Ge1 Lu1 Mo1 [P-62m] by r2SCAN => volume 19 Å³/atom
Lu2RuO5 [C2/m] by r2SCAN (remark: the magnetic order is undecided) => magnetic moment 0.1 μB/atom
NaCdInBi2 [P2/m], (001) surface by r²SCAN+rVV10 => work function 2.8 eV
As1 Fe5 N4 [P-3m1] by r²SCAN+rVV10 => formation energy 0.0 eV/atom
Ca2SiO4 [Pbcm] by r2SCAN => density 3.12 g/cm³, energy above competing phases 28 meV/atom, cohesive energy 6.18 eV/atom [measured: Ca2SiO4 (monoclinic (belite), P21/c): density = 3.28 g/cm³]
Rb3K4Mg8Ga8(NO)F48·H2O [P1], (-111) surface by r2SCAN => surface energy 0.6 J/m2
Fe1 Pd1 Pt6 [Fm-3m] by r2SCAN => bulk modulus 248 GPa
Ge2 Mn1 Ni1 Ti2 [P2_1/m] by r²SCAN+rVV10 => formation energy -0.6 eV/atom
Fe3 Na1 O9 Pt2 [P6_3/mcm] by r²SCAN+U => formation energy -1.3 eV/atom
Ba3 In1 N4 Sc1 [C2/c] by r²SCAN+rVV10 => magnetic moment 0.0 μB/atom
Cr2 Se5 Sn1 [Fddd] by r²SCAN+rVV10 => largest atomic moment 2.95 μB, magnetisation 0.00 T, lead of parallel spins over the best other order -6.6 meV per magnetic atom
Ca1 Ni1 O5 Y2 [P2_1/c] by r²SCAN+U => density 5.15 g/cm³